{"compound": "cubic BaSrCaFeO6", "space_group": "F-43m, No. 216", "system": "Sc_{Ca}, 1 out of 4", "method": "DFT (PBEsol)", "substitution energy [eV]": -3.6}
{"compound": "cubic Ba2FeWO6", "space_group": "Fm-3m, No. 225", "system": "Cu_{Fe}, 1 out of 4", "method": "DFT (r2SCAN)", "remark": "doubtful: the run may have ended in a false, metastable or unconverged electronic or spin state", "substitution energy [eV]": 1.3}
{"compound": "cubic CrCo7", "space_group": "Fm-3m, No. 225", "system": "Mn_{Cr}, 1 out of 4", "method": "DFT (r2SCAN)", "substitution energy [eV]": -1.2}
{"compound": "rhombohedral Mo2Cr3Fe", "space_group": "R-3m, No. 166", "system": "vanadium incorporated on the molybdenum sublattice, 1 out of 8", "method": "DFT (r2SCAN)", "substitution energy [eV]": -0.1}
{"compound": "rhombohedral Ag5In", "space_group": "R3m, No. 160", "system": "Mg_{In}, 1 out of 4", "method": "DFT (PBEsol)", "remark": "doubtful", "substitution energy [eV]": -0.7}
{"compound": "cubic TaMnCoGa", "space_group": "F-43m, No. 216", "system": "Ni_{Co}, 1 out of 8", "method": "GAM", "remark": "doubtful: it includes the strain energy of another functional's geometry", "substitution energy [eV]": 0.2}
{"compound": "Ru2Cl5I", "space_group": "Amm2", "system": "Mn substituting for Ru, 1 in 8", "method": "hybrid DFT (HSE06)", "remark": "doubtful: it includes the strain energy of another functional's geometry", "substitution energy [eV]": -2.3}
{"compound": "tetragonal Ti2IrRhCo2Al2", "space_group": "P-4m2, No. 115", "system": "Nb_{Ti}, 1 out of 8", "method": "SevenNet-l3i5 (machine-learned potential)", "substitution energy [eV]": 1.1}
{"compound": "tetragonal Au2Zn2In", "space_group": "I4/mmm, No. 139", "system": "Sn_{In}, 1 out of 5", "method": "WC", "remark": "doubtful: it includes the strain energy of another functional's geometry", "substitution energy [eV]": 0.0}
{"compound": "tetragonal La2InGe2", "space_group": "P4/mbm, No. 127", "system": "Ga_{In}, 1 out of 6", "method": "DFT (PBEsol)", "substitution energy [eV]": 0.2}
{"compound": "wurtz-stannite copper zinc silicon sulfide", "system": "C_{Si}, 1 out of 4", "method": "rMS-RPBEl", "remark": "doubtful: it includes the strain energy of another functional's geometry", "substitution energy [eV]": 4.0}
{"compound": "WC-type NbN", "space_group": "P-6m2", "system": "Ni substituting for Nb, 1 in 18", "method": "MACE-MPA-0 (machine-learned potential)", "substitution energy [eV]": 3.2}
{"compound": "Sc3AsS2", "space_group": "C2/m", "system": "P substituting for As, 1 in 5", "method": "DFT (PBEsol)", "substitution energy [eV]": -0.5}
{"compound": "cubic Pt3Al", "space_group": "Pm-3m, No. 221", "system": "Cd_{Al}, 1 out of 8", "method": "SOGGA", "substitution energy [eV]": 2.3}
{"compound": "monoclinic SnSi3", "space_group": "Pm, No. 6", "system": "Sb_{Sn} (site 3 of 3), 1 out of 6", "method": "hybrid DFT (HSE06)", "substitution energy [eV]": 0.3}
{"compound": "La6GeTe5", "space_group": "C2/m", "system": "Se substituting for Te (site 3 of 3), 1 in 15", "method": "hybrid DFT (HSE06)", "substitution energy [eV]": -0.5}